Calculations on double perovskite Ca2MgTeO6 (300 K) with r²SCAN yield a frequency at which the normalised accumulated lattice thermal conductivity reaches 50% of 81 cm^-1 and a frequency at which the normalised accumulated lattice thermal conductivity reaches 90% of 171 cm^-1. Calculations on LuNbO4 (P2/c, monoclinic) (600 K) with r²SCAN yield a frequency at which the normalised accumulated lattice thermal conductivity reaches 50% of 71 cm^-1 and a frequency at which the normalised accumulated lattice thermal conductivity reaches 90% of 408 cm^-1. With r²SCAN, we obtain for FeCo (Fd-3m, cubic) (300 K) a frequency at which the normalised accumulated lattice thermal conductivity reaches 50% of 184 cm^-1 and a frequency at which the normalised accumulated lattice thermal conductivity reaches 90% of 241 cm^-1. Calculations on SrCr2SnO6 (R3, rhombohedral) (300 K) with r2SCAN+U yield a frequency at which the normalised accumulated lattice thermal conductivity reaches 50% of 63 cm^-1 and a frequency at which the normalised accumulated lattice thermal conductivity reaches 90% of 120 cm^-1. With r²SCAN, we obtain for Cs3B6H12S4Br (P63mc, hexagonal) (300 K) a frequency at which the normalised accumulated lattice thermal conductivity reaches 50% of 25 cm^-1 and a frequency at which the normalised accumulated lattice thermal conductivity reaches 90% of 61 cm^-1. Calculations on W2SeS3 (Pm, monoclinic) (600 K) with r2SCAN+rVV10 yield a frequency at which the normalised accumulated lattice thermal conductivity reaches 50% of 78 cm^-1 and a frequency at which the normalised accumulated lattice thermal conductivity reaches 90% of 126 cm^-1. Calculations on SbOSe (C2, monoclinic) (300 K) with r2SCAN+rVV10 yield a frequency at which the normalised accumulated lattice thermal conductivity reaches 50% of 40 cm^-1 and a frequency at which the normalised accumulated lattice thermal conductivity reaches 90% of 163 cm^-1. Calculations on BaSrZn2O2Se2 (P3m1, trigonal) (300 K) with r²SCAN yield a frequency at which the normalised accumulated lattice thermal conductivity reaches 50% of 55 cm^-1 and a frequency at which the normalised accumulated lattice thermal conductivity reaches 90% of 135 cm^-1.